Simulation summary

- the gas-phase oxidative addition RhCl3 + NH3 → RhH(NH2)Cl3: PBE0-D3(BJ)//ωB97X-D3(BJ) (remark: the same calculation in ωB97M-V missed its lab check on activation energies; a ground state's spin is unsure) activation enthalpy at 298 K (from separated reactants, triplet path) 38.3 kJ/mol
- the gas-phase ligand exchange MoO2Cl2 + Si2H6 → MoH(O)2Cl + SiH3SiH2Cl: r²SCAN-D4//ωB97X-D3(BJ) (remark: not checked against measurements) activation enthalpy at 298 K (from separated reactants, singlet path) 106.7 kJ/mol
- the gas-phase reaction AlMe2(OiPr) + H2O → AlMe2(OH) + iPrOH: ωB97M-V//PBE0-D3(BJ) (remark: not checked against measurements; the saddle lies below the separated products; the reactants first form a complex; the barrier from the reactants' complex may be much higher) activation enthalpy at 298 K (one step, from separated reactants) -56.5 kJ/mol, Gibbs energy of activation at 298 K and 1 bar (one step, from separated reactants) -7 kJ/mol, Gibbs energy of activation at 500 K and 1 bar (one step, from separated reactants) 26 kJ/mol, Gibbs energy of activation at 700 K and 1 bar (one step, from separated reactants) 58 kJ/mol
- gas-phase reaction HfCl3(NHEt) → HfCl3(NH2) + C2H4: ωB97M(2)//PBE0-D3(BJ) (remark: not checked against measurements) activation enthalpy at 298 K (one step) 310.4 kJ/mol